First-principles data

According to r²SCAN, a Ga atom (neighbours O at 1.82, 1.86, 1.89 and 1.89 Å; nearest metal Ga at 3.08 Å; 3.97 Å from the defect) at an O vacancy (charge +1; the missing O was bonded to 3 Ga and 1 Zn; nearest metals Ga at 1.6 Å, Ga at 1.9 Å, Zn at 2.6 Å, Ga at 2.8 Å and Ga at 3.6 Å) in amorphous Ga-Zn oxide (Ga:Zn = 5:1) (remark: a learned potential made the glass; this form is never the stable one in HSE06) has an integrated s spin density within the atom's PAW sphere of 0.004 electrons, a p spin population ρ$_p$ inside the atom's PAW sphere of 0.004 electrons and a d contribution to the atomic spin moment inside the PAW sphere of 0.001 electrons.
According to HSE06 on r2SCAN geometries, an In atom (neighbours O at 2.05, 2.12, 2.14, 2.18 and 2.53 Å; nearest metal Zn at 3.13 Å; 2.11 Å from the defect) at an O vacancy (charge +1; the missing O was bonded to 1 In, 1 Ga and 1 Zn; nearest metals Ga at 1.7 Å, Zn at 1.9 Å, In at 2.1 Å, In at 3.2 Å and Ga at 3.3 Å) in amorphous InGaZnO_x (In/Ga/Zn molar ratio 4/2/3) (remark: a learned potential made the glass; this form is never the stable one in HSE06) has an integrated s spin density within the atom's PAW sphere of 0.002 electrons, a p spin population ρ$_p$ inside the atom's PAW sphere of 0.006 electrons and a d contribution to the atomic spin moment inside the PAW sphere of 0.009 electrons.
At the HSE06 on r2SCAN geometries level, a Ga atom (neighbours O at 1.83, 1.84, 1.85 and 1.87 Å; nearest metal Ga at 3.03 Å; 4.59 Å from the defect) at an O vacancy (charge +1; the missing O was bonded to 3 Ga; nearest metals Ga at 1.9 Å, Ga at 2.2 Å, Ga at 2.3 Å, Ga at 3.3 Å and Ga at 3.4 Å) in Ga$_2$O$_3$ with an amorphous structure (remark: a learned potential made the glass; this form is never the stable one in HSE06) shows an integrated s spin density within the atom's PAW sphere of 0.003 electrons, a p spin population ρ$_p$ inside the atom's PAW sphere of 0.003 electrons and a d contribution to the atomic spin moment inside the PAW sphere of 0.001 electrons.
According to r²SCAN, a Zn atom (neighbours O at 1.93, 1.97, 2.05 and 2.11 Å; H at 1.73 Å; nearest metal In at 3.16 Å; 1.73 Å from the defect) at interstitial H (charge 0; as H on metal; nearest metals Zn at 1.7 Å, Zn at 2.7 Å, Zn at 2.8 Å, Ga at 2.9 Å and Zn at 3.0 Å) in InGaZnO$_4$ with an amorphous structure (remark: a learned potential made the glass; this form is never the stable one in HSE06) has an integrated s spin density within the atom's PAW sphere of 0.000 electrons, a p spin population ρ$_p$ inside the atom's PAW sphere of 0.008 electrons and a d contribution to the atomic spin moment inside the PAW sphere of 0.083 electrons.
According to LAK on r2SCAN geometries, an In atom (neighbours O at 2.10, 2.12, 2.15, 2.17, 2.25 and 2.32 Å; nearest metal Ga at 2.91 Å; 5.04 Å from the defect) at an O vacancy (charge +1; the missing O was bonded to 1 In, 1 Ga and 1 Zn; nearest metals Zn at 1.7 Å, Ga at 1.9 Å, In at 2.6 Å, Ga at 3.0 Å and Ga at 3.0 Å) in amorphous InGaZnO_x (In/Ga/Zn molar ratio 1/3/2) (remark: a learned potential made the glass; this form is never the stable one in HSE06) has an integrated s spin density within the atom's PAW sphere of 0.002 electrons, a p spin population ρ$_p$ inside the atom's PAW sphere of 0.002 electrons and a d contribution to the atomic spin moment inside the PAW sphere of 0.001 electrons.
At the LAK on r2SCAN geometries level, an In atom (neighbours O at 2.10, 2.16, 2.20 and 2.32 Å; nearest metal Ga at 3.02 Å; 2.14 Å from the defect) with the most spin in its sphere at an O vacancy (charge +1; the missing O was bonded to 1 In, 1 Ga and 1 Zn; nearest metals Ga at 1.7 Å, Zn at 2.0 Å, In at 2.1 Å, In at 3.2 Å and Zn at 3.5 Å) in amorphous InGaZnO_x (In/Ga/Zn molar ratio 2/3/1) (remark: a learned potential made the glass; this form is never the stable one in HSE06) shows an integrated s spin density within the atom's PAW sphere of 0.185 electrons, a p spin population ρ$_p$ inside the atom's PAW sphere of 0.106 electrons and a d contribution to the atomic spin moment inside the PAW sphere of -0.002 electrons.
According to r²SCAN, an O atom (neighbours Ga at 1.87 Å (which has 4 O), Zn at 2.00 Å (4 O), Ga at 2.03 Å (5 O), Zn at 2.04 Å (6 O); 2.36 Å from the defect) at interstitial H (charge 0; as H on metal; nearest metals Zn at 1.7 Å, Ga at 1.9 Å, Ga at 2.6 Å, Zn at 2.8 Å and Ga at 3.4 Å) in amorphous Ga-Zn-O with Ga:Zn = 2:1 (remark: a learned potential made the glass; the structure isn't a minimum in HSE06; this form is never the stable one in HSE06) has an integrated s spin density within the atom's PAW sphere of 0.005 electrons and a p spin population ρ$_p$ inside the atom's PAW sphere of 0.096 electrons.
According to LAK on r2SCAN geometries, a Ga atom (neighbours O at 1.82, 1.83, 1.85 and 1.88 Å; nearest metal Ga at 3.11 Å; 4.9 Å from the defect) at an O vacancy (charge +1; the missing O was bonded to 1 In, 1 Ga and 2 Zn; nearest metals Zn at 2.2 Å, Ga at 2.3 Å, In at 2.5 Å, Zn at 2.7 Å and Zn at 2.9 Å) in amorphous In-Ga-Zn oxide (In:Ga:Zn = 1:1:2) (remark: a learned potential made the glass; this form is never the stable one in HSE06) has an integrated s spin density within the atom's PAW sphere of 0.002 electrons, a p spin population ρ$_p$ inside the atom's PAW sphere of 0.002 electrons and a d contribution to the atomic spin moment inside the PAW sphere of 0.001 electrons.
At the LAK on r2SCAN geometries level, an O atom (neighbours Ga at 1.82 Å (which has 4 O), Ga at 1.87 Å (3 O), Ga at 2.03 Å (5 O); 3.07 Å from the defect) at an O vacancy (charge +1; the missing O was bonded to 3 Ga; nearest metals Ga at 1.7 Å, Ga at 1.9 Å, Ga at 2.3 Å, In at 3.5 Å and Ga at 3.7 Å) in amorphous In-Ga-O with In:Ga = 1:5 (remark: a learned potential made the glass; this form is never the stable one in HSE06) shows an integrated s spin density within the atom's PAW sphere of 0.003 electrons and a p spin population ρ$_p$ inside the atom's PAW sphere of 0.067 electrons.
According to r²SCAN, a Zn atom (neighbours O at 1.91, 1.93 and 1.94 Å; nearest metal Ga at 2.79 Å; 1.96 Å from the defect) at an O vacancy (charge +1; the missing O was bonded to 1 In, 2 Ga and 1 Zn; nearest metals Ga at 1.9 Å, Zn at 2.0 Å, In at 2.3 Å, Ga at 2.5 Å and Ga at 3.1 Å) in amorphous InGaZnO_x (In/Ga/Zn molar ratio 1/2/1) (remark: a learned potential made the glass; this form is never the stable one in HSE06) has an integrated s spin density within the atom's PAW sphere of 0.017 electrons, a p spin population ρ$_p$ inside the atom's PAW sphere of 0.035 electrons and a d contribution to the atomic spin moment inside the PAW sphere of 0.018 electrons.
According to HSE06 on r2SCAN geometries, an O atom (neighbours Ga at 1.85 Å (which has 4 O), Ga at 1.89 Å (4 O), In at 2.40 Å (6 O); 2.05 Å from the defect) at an O vacancy (charge +1; the missing O was bonded to 1 In, 1 Ga and 1 Zn; nearest metals Zn at 1.7 Å, Ga at 2.0 Å, In at 2.2 Å, Ga at 2.8 Å and Zn at 3.5 Å) in amorphous InGaZnO_x (In/Ga/Zn molar ratio 2/1/1) (remark: a learned potential made the glass; it may ionize in a larger cell; this form is never the stable one in HSE06) has an integrated s spin density within the atom's PAW sphere of 0.005 electrons and a p spin population ρ$_p$ inside the atom's PAW sphere of 0.039 electrons.
At the LAK on r2SCAN geometries level, a Ga atom (neighbours O at 1.82, 1.83 and 1.91 Å; nearest metal Ga at 3.07 Å; 1.82 Å from the defect) with the most spin in its sphere at an O vacancy (charge +1; the missing O was bonded to 1 Ga and 2 Zn; nearest metals Ga at 1.8 Å, Zn at 2.0 Å, Zn at 2.3 Å, Ga at 3.2 Å and Ga at 3.5 Å) in amorphous InGaZnO_x (In/Ga/Zn molar ratio 1/4/1) (remark: a learned potential made the glass; this form is never the stable one in HSE06) shows an integrated s spin density within the atom's PAW sphere of 0.100 electrons, a p spin population ρ$_p$ inside the atom's PAW sphere of 0.098 electrons and a d contribution to the atomic spin moment inside the PAW sphere of 0.004 electrons.
At the LAK on r2SCAN geometries level, an O atom (neighbours Ga at 1.79 Å (which has 3 O), Zn at 1.94 Å (5 O), Zn at 1.97 Å (4 O); 2.89 Å from the defect) at an O vacancy (charge +1; the missing O was bonded to 3 Ga; nearest metals Ga at 1.6 Å, Ga at 1.9 Å, Ga at 2.7 Å, Zn at 3.2 Å and Zn at 3.2 Å) in amorphous Ga-Zn-O with Ga:Zn = 1:1 (remark: a learned potential made the glass; this form is never the stable one in HSE06) shows an integrated s spin density within the atom's PAW sphere of 0.003 electrons and a p spin population ρ$_p$ inside the atom's PAW sphere of 0.086 electrons.
According to HSE06 on r2SCAN geometries, a Zn atom (neighbours O at 1.91, 1.92 and 1.95 Å; nearest metal Zn at 2.69 Å; 2.02 Å from the defect) at an O vacancy (charge +1; the missing O was bonded to 1 In and 4 Zn; nearest metals Zn at 2.0 Å, Zn at 2.0 Å, Zn at 2.0 Å, In at 2.5 Å and Zn at 2.7 Å) in amorphous In-Zn oxide (In:Zn = 1:5) (remark: a learned potential made the glass; it may ionize in a larger cell; this form is never the stable one in HSE06) has an integrated s spin density within the atom's PAW sphere of 0.028 electrons, a p spin population ρ$_p$ inside the atom's PAW sphere of 0.037 electrons and a d contribution to the atomic spin moment inside the PAW sphere of 0.008 electrons.
At the LAK on r2SCAN geometries level, an In atom (neighbours O at 2.03, 2.07 and 2.08 Å; nearest metal Ga at 2.93 Å; 1.49 Å from the defect) with the most spin in its sphere at an O vacancy (charge +1; the missing O was bonded to 1 In and 2 Ga; nearest metals In at 1.5 Å, Ga at 1.8 Å, Ga at 3.5 Å, Ga at 3.5 Å and In at 3.5 Å) in amorphous In-Ga-O with In:Ga = 1:1 (remark: a learned potential made the glass; this form is never the stable one in HSE06) shows an integrated s spin density within the atom's PAW sphere of 0.080 electrons, a p spin population ρ$_p$ inside the atom's PAW sphere of 0.097 electrons and a d contribution to the atomic spin moment inside the PAW sphere of 0.008 electrons.
According to r²SCAN, an O atom (neighbours Ga at 1.89 Å (which has 4 O), Ga at 1.90 Å (3 O), Zn at 2.22 Å (4 O), Zn at 2.32 Å (5 O); 2.78 Å from the defect) at an O vacancy (charge +1; the missing O was bonded to 2 Ga and 1 Zn; nearest metals Ga at 1.8 Å, Zn at 2.2 Å, Ga at 2.3 Å, Zn at 3.1 Å and Ga at 3.1 Å) in amorphous In-Ga-Zn oxide (In:Ga:Zn = 1:3:6) (remark: a learned potential made the glass; it may ionize in a larger cell; this form is never the stable one in HSE06) has an integrated s spin density within the atom's PAW sphere of 0.009 electrons and a p spin population ρ$_p$ inside the atom's PAW sphere of 0.063 electrons.
According to LAK on r2SCAN geometries, an H atom (neighbours Zn at 1.76 Å (which has 4 O), Zn at 1.78 Å (3 O); nearest O at 2.35 and 2.64 Å) with the most spin in its sphere at interstitial H (charge 0; as H on metal; nearest metals Zn at 1.8 Å, Zn at 1.8 Å, In at 3.0 Å, In at 3.1 Å and Zn at 3.2 Å) in amorphous In-Zn-O with In:Zn = 1:2 (remark: a learned potential made the glass; the structure isn't a minimum in HSE06; this form is never the stable one in HSE06) has an integrated s spin density within the atom's PAW sphere of 0.169 electrons.
At the r²SCAN level, a Ga atom (neighbours O at 1.84, 1.85 and 1.89 Å; nearest metal Zn at 2.93 Å; 1.84 Å from the defect) with the most spin in its sphere at an O vacancy (charge +1; the missing O was bonded to 1 Ga and 2 Zn; nearest metals Ga at 1.8 Å, Zn at 2.0 Å, Zn at 2.7 Å, Zn at 2.8 Å and Zn at 2.8 Å) in amorphous Ga-Zn oxide (Ga:Zn = 1:5) (remark: a learned potential made the glass; this form is never the stable one in HSE06) shows an integrated s spin density within the atom's PAW sphere of 0.095 electrons, a p spin population ρ$_p$ inside the atom's PAW sphere of 0.098 electrons and a d contribution to the atomic spin moment inside the PAW sphere of 0.007 electrons.
According to LAK on r2SCAN geometries, an In atom (neighbours O at 2.15, 2.15, 2.17, 2.20, 2.20 and 2.31 Å; nearest metal In at 3.13 Å; 5.35 Å from the defect) at an O vacancy (charge +1; the missing O was bonded to 1 In and 2 Zn; nearest metals Zn at 1.9 Å, Zn at 1.9 Å, In at 2.3 Å, Zn at 2.8 Å and Zn at 3.1 Å) in amorphous In-Ga-Zn oxide (In:Ga:Zn = 5:1:6) (remark: a learned potential made the glass; it may ionize in a larger cell; this form is never the stable one in HSE06) has an integrated s spin density within the atom's PAW sphere of 0.003 electrons, a p spin population ρ$_p$ inside the atom's PAW sphere of 0.002 electrons and a d contribution to the atomic spin moment inside the PAW sphere of 0.001 electrons.
At the LAK on r2SCAN geometries level, an O atom (neighbours Zn at 2.02 Å (which has 4 O), In at 2.21 Å (6 O), In at 2.22 Å (6 O), In at 2.22 Å (6 O); 2.7 Å from the defect) at an O vacancy holding two H (charge +1; as two H on metals; the missing O was bonded to 3 In; nearest metals In at 2.1 Å, In at 2.1 Å, In at 2.2 Å, Zn at 3.3 Å and Zn at 3.4 Å) in amorphous In-Zn-O with In:Zn = 5:1 (remark: a learned potential made the glass; the structure isn't a minimum in HSE06; this form is never the stable one in HSE06) shows an integrated s spin density within the atom's PAW sphere of 0.003 electrons and a p spin population ρ$_p$ inside the atom's PAW sphere of 0.084 electrons.
According to r²SCAN, a Zn atom (neighbours O at 1.90, 1.92 and 1.94 Å; nearest metal Zn at 2.91 Å; 2.16 Å from the defect) at an O vacancy (charge +1; the missing O was bonded to 1 In, 1 Ga and 1 Zn; nearest metals In at 1.9 Å, Zn at 2.2 Å, Ga at 2.8 Å, Zn at 3.1 Å and Zn at 3.3 Å) in amorphous InGaZnO_x (In/Ga/Zn molar ratio 1/1/4) (remark: a learned potential made the glass; it may ionize in a larger cell; this form is never the stable one in HSE06) has an integrated s spin density within the atom's PAW sphere of 0.007 electrons, a p spin population ρ$_p$ inside the atom's PAW sphere of 0.005 electrons and a d contribution to the atomic spin moment inside the PAW sphere of 0.005 electrons.
According to LAK on r2SCAN geometries, an In atom (neighbours O at 2.14, 2.15, 2.17, 2.19 and 2.21 Å; nearest metal Ga at 3.31 Å; 4.74 Å from the defect) at an O vacancy (charge +1; the missing O was bonded to 3 In; nearest metals In at 1.9 Å, In at 2.1 Å, In at 2.3 Å, In at 3.4 Å and In at 3.4 Å) in amorphous In-Ga-O with In:Ga = 2:1 (remark: a learned potential made the glass; this form is never the stable one in HSE06) has an integrated s spin density within the atom's PAW sphere of 0.005 electrons, a p spin population ρ$_p$ inside the atom's PAW sphere of 0.004 electrons and a d contribution to the atomic spin moment inside the PAW sphere of 0.001 electrons.
According to r²SCAN, a Zn atom (neighbours O at 1.93, 1.95, 2.01 and 2.10 Å; nearest metal Zn at 2.76 Å; 5.08 Å from the defect) at an O vacancy (charge +1; the missing O was bonded to 1 Ga and 3 Zn; nearest metals Ga at 1.9 Å, Zn at 2.2 Å, Zn at 2.3 Å, Zn at 2.5 Å and Zn at 3.5 Å) in amorphous Ga-Zn-O with Ga:Zn = 1:2 (remark: a learned potential made the glass; it may ionize in a larger cell; this form is never the stable one in HSE06) has an integrated s spin density within the atom's PAW sphere of 0.006 electrons, a p spin population ρ$_p$ inside the atom's PAW sphere of 0.004 electrons and a d contribution to the atomic spin moment inside the PAW sphere of 0.002 electrons.
At the LAK on r2SCAN geometries level, an In atom (neighbours O at 2.13, 2.17, 2.18, 2.19 and 2.24 Å; nearest metal Zn at 3.06 Å; 4.44 Å from the defect) at an O vacancy (charge +1; the missing O was bonded to 1 In and 3 Zn; nearest metals In at 1.9 Å, Zn at 2.0 Å, Zn at 2.1 Å, Zn at 2.3 Å and Zn at 3.4 Å) in amorphous In-Zn-O with In:Zn = 1:3 (remark: a learned potential made the glass; it may ionize in a larger cell; this form is never the stable one in HSE06) shows an integrated s spin density within the atom's PAW sphere of 0.002 electrons, a p spin population ρ$_p$ inside the atom's PAW sphere of 0.001 electrons and a d contribution to the atomic spin moment inside the PAW sphere of 0.000 electrons.